formula, space group, lab value, method, result
Cl3 K1 Mn1, "Pnma, orthorhombic", "ordered moment = 4.6 μB (α, for Mn)", r2SCAN+U+rVV10, largest atomic moment 4.47 μB; magnetisation 0.00 T; lead of parallel spins over the best other order -34 meV per magnetic atom
Cl2 F4 Ir1 K1, "P4₂/mcm, tetragonal", -, r2SCAN, formation energy -1.73 eV per atom
Ca2CoTeO6, P21/c, -, r2SCAN+U, density 5.11 g/cm³; energy above competing phases -19 meV/atom
Ba5 Ga1 Pb1 Pd1, "Fmmm, orthorhombic", -, r2SCAN, density 5.55 g/cm³; cohesive energy 3.03 eV/atom; states at Fermi level 0.63 per eV per atom
Al2 Li1 Rh1, "Fm3̄m, cubic", -, PBE, bulk modulus 120 GPa
V2F9, P1, -, r2SCAN+U, net magnetic moment 0.09 μB per atom
Ni1 Ta1 W3, "P4/nmm, tetragonal", -, PBE, formation energy -0.13 eV per atom
K2 O7 P2 Zn1, "P4₂/mnm, tetragonal", -, r2SCAN+rVV10, bulk modulus 55 GPa
Au1 Cu1 La2 Se4, "Pma2, orthorhombic", -, HSE06, theoretical least direct gap 1.72 eV
K1 Li1 N2 O6, "R3̄, rhombohedral", -, Slack's formula on r2SCAN's elastic constants, lattice thermal conductivity at 300 K by Slack's formula 0.9 W/(m K)
Ag1 C4 Na1 Sr1, "R3m, rhombohedral", -, r2SCAN, formation energy 0.25 eV per atom
Li2 O4 Si1 Zn1, "C222₁, orthorhombic", -, HSE06, theoretical band gap 5.88 eV